First-principles data

Within DFT (PBEsol), MgCs2I4 (space group I4/mmm, tetragonal) (remark: without LO-TO splitting) is found to have a highest optical phonon frequency at Γ of 190 1/cm.

SnScMg2 (space group P4/mmm, tetragonal) was studied in rSCAN, where its formation energy equals -0.42 eV/atom.

Within MACE-MPA-0 (machine-learned potential), ZnC4H4Se4 (space group C2, monoclinic) is found to have an average volume per atom of 19.2 Å³/atom.

Within DFT (PBEsol), Ca2RbCsP2 (space group P4mm, tetragonal) is found to have an average volume per atom of 32.7 Å³/atom.

MoAuAl (space group I4mm) (on the lattice of NbAuAl) was studied in rSCAN, where its near-Fermi-level density of states (DOS, window half-width ≈ 0.2 eV) equals 0.869 states/eV per atom and its Fermi-surface average of vF equals 3.032 10⁵ m/s.

Within MACE-MPA-0 (machine-learned potential), LiK2CsCl4 (space group Cmmm, orthorhombic) is found to have a highest Γ-point phonon frequency of the simulation cell of 198.4 1/cm.

MgIrGa (space group I4mm) (+1% biaxial strain in the (001) plane) was studied in vdW-DF3-opt2, where its near-Fermi-level density of states (DOS, window half-width ≈ 0.2 eV) equals 0.462 states/eV per atom, its Fermi-surface average of vF equals 3.589 10⁵ m/s, its strain-induced change in total energy equals 1.652 meV atom⁻¹ and its mean in-plane stress (negative in compression) equals 1.637 GPa.

Within DFT (PBEsol), SnPbSSe (space group R3m, rhombohedral) is found to have a formation energy of -0.50 eV/atom.

Ca3SrTeS3 (space group Amm2, orthorhombic) was studied in r2SCAN+D3(BJ)-ATM, where its reciprocal of the direction-averaged inverse hole effective mass equals 0.462 m0, its highest Γ-point phonon frequency of the simulation cell equals 267.6 1/cm and its enthalpy of mixing ΔH_mix from the Cmmm end members SrCa3S4 and SrCa3Te4 equals 65.66 meV atom⁻¹.

Within sX-LDA, Sr2CaMg6Sb6 (space group P-31m) (remark: doubtful: it includes the strain energy of another functional's geometry) is found to have an enthalpy of mixing ΔH_mix from the P-3m1 end members CaMg2Sb2 and SrMg2Sb2 of 2.731 meV atom⁻¹.

Within HSE06 hybrid DFT, Pb4MgS4Se (space group C2/m, monoclinic) is found to have a mean nearest-neighbour (NN) distance of sulfur for a coordination number of 6 of 2.928 Å.

ZnCaOSe (space group P6_3mc, hexagonal) was studied in TM, where its average volume per atom equals 18.6 Å³/atom.